Calculated properties

Zr2Pd2InBi (I-42d) by GW (G0W0@r2SCAN) → calculated least direct gap 0.52 eV, calculated band gap with spin-orbit coupling 0.50 eV, calculated least direct gap with spin-orbit coupling 0.50 eV